First-principles data

r2SCAN+rVV10//rev-vdW-DF2 run on reaction Rh(EtCp)(chd)* → Rh(cyclo[C(CHCH3)CHCHCHCH])(chd)* + H* on Rh(111) precovered with 10.2 H per nm², 1.57 nm² cell, chd: 1,3-cyclohexadiene (remark: the same calculation in rev-vdW-DF2 missed its lab check on clean surfaces' barriers; any barrier to entering the layer is left out; the slab's lower magnetic state isn't used) finished: Ea,app (from the gas-phase reactant) = -1.43 eV
r2SCAN+rVV10//rev-vdW-DF2 run on surface reaction CH3C_ads → CH2C_ads + H_ads on single-crystal Co(0001) (remark: the same calculation in rev-vdW-DF2 missed its lab check) finished: activation energy from the adsorbed reactant = 0.67 eV